Calculated properties

Within BEEF-vdW, on RPBE's structures, the (11-20) facet of hexagonal Ga2Hf6Ni (space group P-62m, #189) is found to have a H adsorption energy (BEEF-vdW) of -1.08 eV, a Cl adsorption energy (BEEF-vdW) of -3.00 eV and a difference in adsorption energies ΔE_ads(H) − ΔE_ads(Cl) at the BEEF-vdW level of 1.92 eV.
Within BEEF-vdW, on RPBE's structures, the (103) facet of tetragonal Ni2Sb2Sr (space group I4/mmm, #139) is found to have a H adsorption energy (BEEF-vdW) of 0.30 eV, a S adsorption energy (BEEF-vdW) of -1.11 eV and a difference in adsorption energies ΔE_ads(H) − ΔE_ads(S) at the BEEF-vdW level of 1.41 eV.
The (100) facet of monoclinic CO5Ti4 (space group C2, #5) (slab: large) was studied in BEEF-vdW, on RPBE's structures, where its H adsorption energy (BEEF-vdW) equals 0.21 eV.
Within BEEF-vdW, on RPBE's structures, the (011) facet of orthorhombic HfZn4 (space group Imma, #74) is found to have a H adsorption energy (BEEF-vdW) of -0.33 eV, a N adsorption energy (BEEF-vdW) of -1.54 eV and a difference in adsorption energies ΔE_ads(H) − ΔE_ads(N) at the BEEF-vdW level of 1.20 eV.
The (0001) facet of trigonal BiPd2Te3 (space group P-3m1, #164) was studied in BEEF-vdW, on RPBE's structures, where its H adsorption energy (BEEF-vdW) equals 0.46 eV, its S adsorption energy (BEEF-vdW) equals 0.12 eV and its difference in adsorption energies ΔE_ads(H) − ΔE_ads(S) at the BEEF-vdW level equals 0.34 eV.
The (310) facet of tetragonal ScSi2Zr2 (space group P4/mbm, #127) was studied in BEEF-vdW, on RPBE's structures, where its H adsorption energy (BEEF-vdW) equals -1.11 eV.
The (0001) facet of hexagonal CGa2Mo2 (space group P63/mmc, #194) was studied in BEEF-vdW, on RPBE's structures, where its H adsorption energy (BEEF-vdW) equals -0.39 eV, its N adsorption energy (BEEF-vdW) equals -0.27 eV and its difference in adsorption energies ΔE_ads(H) − ΔE_ads(N) at the BEEF-vdW level equals -0.12 eV.
Within BEEF-vdW, on RPBE's structures, the (100) surface of ScZr3O (space group Pm-3m) is found to have a H adsorption energy (BEEF-vdW) of -0.79 eV.
Within BEEF-vdW, on RPBE's structures, the (310) surface of BaPd4Bi12 (space group Im-3) (slab: large) is found to have a H adsorption energy (BEEF-vdW) of 0.30 eV.
The (210) surface of PrMgSn (space group Pnma) was studied in BEEF-vdW, on RPBE's structures, where its H adsorption energy (BEEF-vdW) equals -0.46 eV, its BEEF-vdW adsorption energy of CO equals -0.72 eV and its ΔΔE_ads(H − CO) from DFT with BEEF-vdW equals 0.26 eV.
The (111) facet of L12 hafnium trialuminide (slab: large) was studied in BEEF-vdW, on RPBE's structures, where its H adsorption energy (BEEF-vdW) equals -0.175 eV.
Within BEEF-vdW, on RPBE's structures, the (103) facet of tetragonal Ge2NdNi2 (space group I4/mmm, #139) (slab: large) is found to have a H adsorption energy (BEEF-vdW) of 0.08 eV, a S adsorption energy (BEEF-vdW) of -1.63 eV and a difference in adsorption energies ΔE_ads(H) − ΔE_ads(S) at the BEEF-vdW level of 1.70 eV.
Within BEEF-vdW, on RPBE's structures, the (10-11) facet of hexagonal BBeTa (space group P-6m2, #187) is found to have a H adsorption energy (BEEF-vdW) of -1.04 eV, a BEEF-vdW adsorption energy of CO of -1.95 eV and a ΔΔE_ads(H − CO) from DFT with BEEF-vdW of 0.91 eV.
Within BEEF-vdW, on RPBE's structures, the (122) facet of orthorhombic B4Mn3W3 (space group Amm2, #38) is found to have a H adsorption energy (BEEF-vdW) of -0.70 eV, a N adsorption energy (BEEF-vdW) of -1.28 eV and a difference in adsorption energies ΔE_ads(H) − ΔE_ads(N) at the BEEF-vdW level of 0.57 eV.
The (211) facet of A15 AuNb3 was studied in BEEF-vdW, on RPBE's structures, where its H adsorption energy (BEEF-vdW) equals -0.88 eV.
The (100) facet of monoclinic Ca3NiPd (space group P21/m, #11) was studied in BEEF-vdW, on RPBE's structures, where its H adsorption energy (BEEF-vdW) equals -0.60 eV, its BEEF-vdW adsorption energy of CO equals -1.59 eV and its ΔΔE_ads(H − CO) from DFT with BEEF-vdW equals 0.99 eV.
The (001) facet of tetragonal As2Ca2Pd5 (space group P4/mmm, #123) was studied in BEEF-vdW, on RPBE's structures, where its H adsorption energy (BEEF-vdW) equals 0.46 eV, its BEEF-vdW adsorption energy of CO equals -0.54 eV and its ΔΔE_ads(H − CO) from DFT with BEEF-vdW equals 1.00 eV.
The (11-20) facet of trigonal AlCo2 (space group P-3m1, #164) was studied in BEEF-vdW, on RPBE's structures, where its H adsorption energy (BEEF-vdW) equals -0.51 eV, its BEEF-vdW adsorption energy of CO equals -1.76 eV and its ΔΔE_ads(H − CO) from DFT with BEEF-vdW equals 1.25 eV.
Within BEEF-vdW, on RPBE's structures, the (011) facet of orthorhombic AsTeTi (space group Immm, #71) is found to have a H adsorption energy (BEEF-vdW) of 0.75 eV, a S adsorption energy (BEEF-vdW) of -0.11 eV and a difference in adsorption energies ΔE_ads(H) − ΔE_ads(S) at the BEEF-vdW level of 0.87 eV.
Within BEEF-vdW, on RPBE's structures, the (11-22) surface of NiAs-type CuSn (space group P63/mmc) is found to have a H adsorption energy (BEEF-vdW) of 0.28 eV.
Within BEEF-vdW, on RPBE's structures, the (11-20) facet of rhombohedral Mo2NbTi2 (space group R-3m, #166) is found to have a H adsorption energy (BEEF-vdW) of -0.88 eV.
Within BEEF-vdW, on RPBE's structures, the (311) facet of cubic Fe4ScZr (space group F-43m, #216) is found to have a H adsorption energy (BEEF-vdW) of -0.83 eV, a S adsorption energy (BEEF-vdW) of -3.38 eV and a difference in adsorption energies ΔE_ads(H) − ΔE_ads(S) at the BEEF-vdW level of 2.54 eV.
The (01-11) facet of trigonal AlW2 (space group P-3m1, #164) (slab: large) was studied in BEEF-vdW, on RPBE's structures, where its H adsorption energy (BEEF-vdW) equals -0.57 eV.
The (11-20) facet of hexagonal CuGa3Ta2 (space group P63/mmc, #194) was studied in BEEF-vdW, on RPBE's structures, where its H adsorption energy (BEEF-vdW) equals -0.54 eV.
Within BEEF-vdW, on RPBE's structures, the (103) facet of tetragonal NiP2Tb (space group I-4m2, #119) is found to have a H adsorption energy (BEEF-vdW) of -0.32 eV, a S adsorption energy (BEEF-vdW) of -1.61 eV and a difference in adsorption energies ΔE_ads(H) − ΔE_ads(S) at the BEEF-vdW level of 1.29 eV.
Within BEEF-vdW, on RPBE's structures, the (0001) surface of hcp Ru (space group P63/mmc) is found to have a H adsorption energy (BEEF-vdW) of -0.43 eV, a S adsorption energy (BEEF-vdW) of -2.45 eV and a difference in adsorption energies ΔE_ads(H) − ΔE_ads(S) at the BEEF-vdW level of 2.02 eV.
Within BEEF-vdW, on RPBE's structures, the (110) surface of Fe11Si5 (space group Pm-3m) is found to have a H adsorption energy (BEEF-vdW) of -0.67 eV, a S adsorption energy (BEEF-vdW) of -2.47 eV and a difference in adsorption energies ΔE_ads(H) − ΔE_ads(S) at the BEEF-vdW level of 1.80 eV.
The (111) surface of Au7Sb (space group Fm-3m) was studied in BEEF-vdW, on RPBE's structures, where its H adsorption energy (BEEF-vdW) equals 0.26 eV, its BEEF-vdW adsorption energy of OOH equals 3.57 eV and its ΔΔE_ads(H − OOH) from DFT with BEEF-vdW equals -3.32 eV.
Within BEEF-vdW, on RPBE's structures, the (10-14) facet of rhombohedral C2NbTi (space group R-3m, #166) is found to have a H adsorption energy (BEEF-vdW) of 0.09 eV, a BEEF-vdW adsorption energy of OH of -0.15 eV and a ΔΔE_ads(H − OH) from DFT with BEEF-vdW of 0.24 eV.
Within BEEF-vdW, on RPBE's structures, the (010) surface of C49 TiSi2 (space group Cmcm) is found to have a H adsorption energy (BEEF-vdW) of -0.16 eV, a BEEF-vdW adsorption energy of OH of -0.93 eV and a ΔΔE_ads(H − OH) from DFT with BEEF-vdW of 0.77 eV.
The (10-10) facet of hexagonal Ni2S6Ta9 (space group P-62m, #189) was studied in BEEF-vdW, on RPBE's structures, where its H adsorption energy (BEEF-vdW) equals -0.98 eV.
The (10-10) facet of hexagonal BePd6Sb2 (space group P-62m, #189) was studied in BEEF-vdW, on RPBE's structures, where its H adsorption energy (BEEF-vdW) equals -0.14 eV, its S adsorption energy (BEEF-vdW) equals -0.98 eV and its difference in adsorption energies ΔE_ads(H) − ΔE_ads(S) at the BEEF-vdW level equals 0.84 eV.